Simulation summary

RhLiSe<sub>2</sub> (P-3m1), (10-10) face, d<sub>slab</sub> = 9.8 Å by r²SCAN -> work function 5.30 eV
Rb2NaLiTe2 (P-4m2) by PBE0-1/3 -> calculated widest gap near the Fermi level 4.045 eV, calculated gap between filled and empty levels 4.045 eV
Cd<sub>2</sub>BaCs<sub>2</sub>O<sub>4</sub> (C2/m), (010) face, d<sub>slab</sub> = 7.9 Å by SCAN+rVV10 (remark: doubtful: it includes the strain energy of another functional's geometry) -> surface energy 0.57 J/m2
CuAlSTe (Cc), As substituting for Te, 1 in 10 by r²SCAN -> substitution energy 0.81 eV
Bi<sub>2</sub>AsS<sub>2</sub> (C2/m), (010) face, d<sub>slab</sub> = 4.0 Å by r²SCAN -> electron affinity 3.82 eV
Ni<sub>2</sub>Ca (P6<sub>3</sub>/mmc), (10-10) face, d<sub>slab</sub> = 8.6 Å by r²SCAN -> surface energy 1.09 J/m2
ZrSn2Se6, sheet by MS1 -> ionization energy 6.37 eV
Ag<sub>6</sub>Nb<sub>2</sub>Ta (R-3m) by r²SCAN -> density 10.94 g/cm³, mean distance to the nearest neighbour 2.693 Å, lattice constant a 8.111 Å, lattice constant c 8.103 Å, mean distance from Nb to its 14 nearest neighbours 2.976 Å, mean distance from Ta to its 14 nearest neighbours 2.977 Å
PtKRbTe<sub>2</sub> (Imm2), (100) face, d<sub>slab</sub> = 8.0 Å by sX-LDA -> work function 3.64 eV
SnCu<sub>2</sub>Cl<sub>6</sub> (R-3), ultrathin sheet, 2-layer slab by vdW-DF-cx -> cleavage energy 0.35 J/m2
BiVO4 (C2), Pb substituting for Bi, 1 in 4 by r2SCAN+rVV10 (remark: doubtful: it relaxed to a cell whose proportions differ from the given one's by over 8%) -> net spin moment of the cell 0.979 μB, largest spin moment on one atom 0.156 μB
GaCr<sub>3</sub>Mn<sub>2</sub>S<sub>8</sub> (R-3m), Cu<sub>Mn</sub>, 1-in-4 replacement by r²SCAN -> lattice constant a 7.095 Å, lattice constant c 17.52 Å, mean distance from the doped site to its 4 nearest neighbours 2.309 Å, change in volume per atom -1.957 %
ZrTa2 (P63/mmc) by r²SCAN -> density of states within about 0.4 eV of the Fermi level 1.418 states/eV per atom
Mo<sub>2</sub>VTiO<sub>6</sub> (R3) by r²SCAN (remark: doubtful) -> largest spin moment on one atom 1.725 μB
Zr<sub>3</sub>Hf<sub>2</sub>Sb<sub>3</sub> (P6<sub>3</sub>/mcm) by rev-vdW-DF2 -> density of states within about 0.4 eV of the Fermi level 0.842 states/eV per atom
WNbTa<sub>2</sub>S<sub>8</sub> (Pmm2), neutral V<sub>Ta</sub> (site 2 of 2), 24-atom host supercell by r2SCAN+D3(BJ) -> mean outward shift of the defect site's first shell of neighbours 0.055 Å, largest shift of a host atom 0.096 Å